## hafnon (hafnium silicate), complex formed by a N-on-O substitution and an O vacancy (N_O–V_O), C1-symmetric defect with net charge +3
PBEsol at r2SCAN's lattice results
length of the defect's N-O bond: 1.537 Å

## bare Ir(111) slab, N atom (in C2CoNO3; bonded to O and Co, and to Ir of the surface) of reacted Co(CO)3(NO) (split into C2CoNO3 (on Ir) and CO (on Ir)), areal coverage of 0.98 per square nanometer
r2SCAN+rVV10 results
remark: other products may be lower
nitrogen–oxygen bond length: 1.18 Å
nitrogen–cobalt bond length: 1.75 Å
d(N–Ir_surf): 1.99 Å
z − z(top heavy atom of the adsorbate-free surface): 2.1 Å